At the r²SCAN+U level, Na3LiMn2O6 (C2/m) shows a fully spin-polarised energy range at the top of the valence band of 0.34 eV and an opposite-spin conduction band edge above the CBM of 0.93 eV.
At the r²SCAN level, BaPt5Si2 (Immm) shows a real part of the dielectric constant at a wavelength of 633 nm of -2.8 and an imaginary permittivity ε″ at 633 nm of 19.
According to r²SCAN, Sr3Sc2O6 (I4/mmm) has a m_n* parallel to the (001) plane of 0.89 m_e.
At the r²SCAN level, CaSbO2Br (P21/m) shows a m_e* of 1.00 m_e.
At the r²SCAN level, Mn4Se2S3 (C2/m) shows a shear elastic modulus of 32.2 GPa, a Young's modulus of 81.9 GPa, a ν of 0.27, a density ρ of 4.61 g/cm³, a bulk modulus (K) of 59.4 GPa and a universal anisotropy of 0.11.
At the r²SCAN+rVV10 level, CsSrCuBr4 (P21/m) shows an energy above the ground-state hull of 15 meV atom⁻¹, a cohesive energy (E_coh) of 3.56 eV per atom and a density ρ of 4.47 g/cm³.
At the r²SCAN level, Mg3RhAg2 (P4/mmm) shows a shear elastic modulus of 41.6 GPa, a Young's modulus of 107 GPa, a ν of 0.29, a density ρ of 6.41 g/cm³, a bulk modulus (K) of 82.4 GPa and a universal anisotropy of 1.1.
At the r²SCAN level, TaAlB4 (Immm) shows a mean atomic volume of 8.8 Å³ per atom.